Calculated properties

Task: estimate the ωB97X-D3(BJ) result for gas-phase SiH2Cl2 activation by CuCl through oxidative addition to yield CuH(SiHCl2)Cl (remark: a species has a lower, rearranged form; the path may end in a higher isomer of the product; a species is a high-lying triplet, not what would really form).
Answer: Hirshfeld charge on the Cu in the product 0.39 e